Simulation summary

Within rev-vdW-DF2, In$_2$AlP$_2$Sb (I4mm) (remark: doubtful: it includes the strain energy of another functional's geometry) is found to have an E$_f$ of 0.0 eV per atom.
Within WC, a substitutional Zr impurity at the Y site (Zr$_\text{Y}$) in YCoGa$_5$ (P4/mmm) (1 of 4 replaced) (remark: doubtful: it includes the strain energy of another functional's geometry) is found to have an energy of substitution of 0.3 eV.